compound & space group & theory & incompressibility [GPa] \\
\hline
Os$_5$Re$_4$B & P$\bar{6}$m2, No. 187 & r2SCAN & 410 \\